Simulation summary

Q: What does rev-vdW-DF2 give for AlH₆Lu in R3̄m, no. 166?
A: The average volume per atom is 8 Å^3/atom.

Task: estimate the SevenNet-0 (machine-learned potential) result for ordered V₃Sn₀.₅Ge₀.₅ in Pm3̄, no. 200.
Answer: formation energy -0.2 eV/atom

Task: estimate the r2SCAN result for C₆Nb₂Si₃W in P3m1, no. 156 (-1% [11̄00] uniaxial strain).
Answer: average volume per atom 12 Å^3/atom

Task: estimate the r2SCAN result for CoCu₄Ni₅ in P4/mmm, no. 123 (-0.8% [100] uniaxial strain).
Answer: net magnetization 0.4 μB per atom

Q: What does SCAN give for Cd₂InLaSi in I4mm, no. 107?
A: The N(E) within ~0.2 eV of E_F is 0.520 states/eV per atom.

Q: What does PET-OMAD-S (machine-learned potential) give for CuSn2Te3 in Immm (+1.2% uniaxial strain along [100])?
A: The average volume per atom is 27 Å^3/atom.

Task: estimate the r2SCAN+D3(BJ) result for COSe in R3m.
Answer: c33 32.40 GPa, c44 2.75 GPa and Hill-averaged Poisson ratio 0.244

Q: What does HSE06 give for As₂Au₄Ca in R3̄m, no. 166 (in the CaAu₄Sb₂ lattice)?
A: The calculated band gap E_g is 0.0 eV.

Q: What does r2SCAN give for L12 Pd₃V (+4.5% [001] uniaxial strain) (remark: doubtful: the cells may be in different spin or electronic states, so their differences needn't come from the stated change)?
A: The net magnetization is 0.4 μB per atom.

Q: What does r2SCAN give for SnSeTe in I212121 (on the lattice of GeSeTe)?
A: The calculated smallest valence-to-conduction band gap at the same k-point is 1.068 eV.

Task: estimate the r2SCAN result for KLaO₆Sn₂ in I4̄2m, no. 121 ((001) in-plane biaxial strain of +2%, no out-of-plane cell relaxation).
Answer: E_strain 10.85 meV atom⁻¹ and ⟨σ_∥⟩ (tension positive) 6.660 GPa

Q: What does PBEsol give for Pt₃RuSi₄Zr₂ in P4̄m2, no. 115 (P = 5 GPa)?
A: The average volume per atom is 15 Å^3/atom.